DFT results

Compound	Case	Theory	Remark	E$_{t}$ − E$_{v}$ (+1/-1), 4H-SiC [eV]
O vacancy with added H near the interface of SiO2 on 4H-SiC(11-20)	distance from interface 1 into the amorphous SiO$_{2}$: 0.6 Å	r²SCAN	one site in one model; the passivant doesn't stay bonded at the defect; the same calculation in HSE06 missed its lab check	1.20
near-interface hydrogen interstitial in Al$_{2}$O$_{3}$/4H-SiC(0001)	4.9 Å into the amorphous Al2O3 from interface 1, the Si face, (0001), of 4H-SiC against Al2O3, bonded to 1 O at charge +1, bonded to 2 Al at charge -1	r²SCAN	one site in one model; its depth differs with its charge; the same calculation in HSE06 missed its lab check	1.50